{"compound": "RuAl (CsCl prototype), Σ5 (210)[001] symmetric tilt GB, Cu on Ru site", "system": "one solute atom per 1.19 nm²", "method": "RPBE", "remark": "not checked against measurements", "ΔE_seg for the lowest-energy segregation site, bulk RuAl substitutional reference (negative = attractive) [eV]": 0.00}